Computed values

At the DFT (r2SCAN) level, a Si vacancy with added 3 H near the interface of HfO2/SiO2 on Si(001) (3.0 Å into the Si from interface 1, the upper (001) face of Si against SiO2) (remark: one site in one model; not checked against measurements) shows an Eb relative to 3 isolated H atoms (Eb > 0 if bound), EF at the conduction band minimum of Si of 9.02 eV.